First-principles data

crystal & symmetry & method & average nearest-neighbor distance at the 3-coordinate Te site [angstrom] \\
\hline
TiAsTe₄ & P2/m & r2SCAN+D3(BJ) & 2.800 \\